DFT results

We ran vdW-DF on TiAg<sub>2</sub>In [No. 10] and found that its volume is 20.0 Å³ per atom.
We ran DFT-r2SCAN on RbMgTeI [No. 156] and found that its volume is 40.4 Å³ per atom.
We ran PET-OMat-S (machine-learned potential) on Li<sub>3</sub>NbS<sub>3</sub>Te [No. 160] ((0001) plane strained biaxially by -2%) and found that its volume is 29.2 Å³ per atom.
When Y<sub>4</sub>Rh<sub>3</sub>Pd [No. 123] is calculated with PET-OMat-S (machine-learned potential), the volume is 20.6 Å³ per atom.
We ran PET-MAD-S 1.6 (machine-learned potential) on Mg<sub>5</sub>ZnS<sub>2</sub>Te<sub>4</sub> [No. 156] ((0001) plane strained biaxially by +2.4%) and found that its volume is 29.8 Å³ per atom.
When ZrCu<sub>2</sub>SiGe [No. 63] is calculated with TM, the volume is 14.6 Å³ per atom.
We ran MACE-MPA-0 (machine-learned potential) on Hf<sub>2</sub>V<sub>3</sub>Cu [No. 166] and found that its volume is 16.0 Å³ per atom.
We ran DFT-HSE06 on LaRhGe3 [I4mm] and found that its volume is 19.6 Å³ per atom.